Computed values

Formula, Space group, Case, Theory, AMSET input longitudinal modulus [GPa]
ordered Cd0.5Zn0.5Sb, Pca21, "temperature: 600, bands: hse06, carriers: holes, doping: 19", strained cells' stresses (r²SCAN+rVV10), 84
LuInS2, R-3m, "temperature: 300, bands: hse06, carriers: electrons, doping: 19", strained cells' stresses (r²SCAN+rVV10), 91
Ba3MgS3Te2, P63/m, "temperature: 600, bands: hse06, carriers: electrons, doping: 19", strained cells' stresses (r²SCAN+rVV10), 52
C-type O3Sc2, -, "temperature: 900, bands: hse06, carriers: electrons, doping: 19", strained cells' stresses (r²SCAN), 298
Ge10Pb3S3Te10, R3, "temperature: 300, bands: hse06, carriers: holes, doping: 19", strained cells' stresses (r²SCAN+rVV10), 61
ordered Cd0.5Zn0.5Sb2, P212121, -, strained cells' stresses (r²SCAN+rVV10), 70
Ag3Au3P12Sn10, R3m, "temperature: 600, bands: hse06, carriers: holes, doping: 19", strained cells' stresses (r²SCAN+rVV10), 109
AsGaGeTe, R3m, "temperature: 300, bands: hse06, carriers: electrons, doping: 19", strained cells' stresses (r²SCAN+rVV10), 61
BePo, P63mc, "temperature: 300, bands: hse06, carriers: holes, doping: 19", strained cells' stresses (r²SCAN), 96
ordered In0.5Al0.5Sb, I-42d, "temperature: 300, bands: hse06, carriers: electrons, doping: 19", strained cells' stresses (r²SCAN+rVV10), 88
CdSbAs, I212121, "temperature: 600, bands: hse06, carriers: holes, doping: 19", strained cells' stresses (r²SCAN+rVV10), 67
CdSb-type AsZn, -, "temperature: 300, bands: hse06, carriers: electrons, doping: 19", strained cells' stresses (r²SCAN), 132
STe4, P3221, "temperature: 300, bands: hse06, carriers: electrons, doping: 19", strained cells' stresses (r²SCAN+rVV10), 40
Cu7NaSe8Ti2, P-4m2, "temperature: 300, bands: hse06, carriers: electrons, doping: 19", strained cells' stresses (r²SCAN), 86
AsBi2GaTe6, R-3, -, strained cells' stresses (r²SCAN+rVV10), 42
As4Cs4SiTi, I222, "temperature: 900, bands: hse06, carriers: holes, doping: 19", strained cells' stresses (r²SCAN), 27
O5V2, Cc, "temperature: 900, bands: hse06, carriers: electrons, doping: 19", strained cells' stresses (r²SCAN+rVV10), 83
As4Ba2Si, I-42d, "temperature: 300, bands: hse06, carriers: electrons, doping: 19", strained cells' stresses (r²SCAN), 79
Al2Au3CuGa2Te8, P2, -, strained cells' stresses (r²SCAN), 84
Bi2Li5MgSbSr, R3m, "temperature: 600, bands: hse06, carriers: holes, doping: 19", strained cells' stresses (r²SCAN+rVV10), 65
As3Ge2RbSn, Pnma, "temperature: 300, bands: hse06, carriers: holes, doping: 19", strained cells' stresses (r²SCAN), 34
ZnInGaO4, Imma, "temperature: 300, bands: hse06, carriers: electrons, doping: 19", strained cells' stresses (r²SCAN), 269
MoNaO2, P-1, "temperature: 900, bands: hse06, carriers: electrons, doping: 19", strained cells' stresses (r²SCAN), 301
CoCsNi2O6, P-31m, "temperature: 600, bands: hse06, carriers: electrons, doping: 19", strained cells' stresses (r²SCAN+U+rVV10), 124
CsSbSn, P63mc, "temperature: 600, bands: hse06, carriers: electrons, doping: 19", strained cells' stresses (r²SCAN+rVV10), 44
Cu2ZnIn2S5, Cm, -, strained cells' stresses (r²SCAN), 112
Cu3AuO2, R-3m, "temperature: 900, bands: hse06, carriers: electrons, doping: 19", strained cells' stresses (r²SCAN+U), 123
KSbSn, P63mc, "temperature: 600, bands: hse06, carriers: electrons, doping: 19", strained cells' stresses (r²SCAN), 40
SnGeSeS, Pmc21, "temperature: 900, bands: hse06, carriers: electrons, doping: 19", strained cells' stresses (r²SCAN+rVV10), 62
Cd2Sb2Sr, P-3m1, "temperature: 600, bands: hse06, carriers: holes, doping: 19", strained cells' stresses (r²SCAN+rVV10), 73
HgS, C2/c, "temperature: 900, bands: hse06, carriers: electrons, doping: 19", strained cells' stresses (r²SCAN+rVV10), 44
AlSbTe, Pnma, "temperature: 600, bands: hse06, carriers: electrons, doping: 19", strained cells' stresses (r²SCAN), 45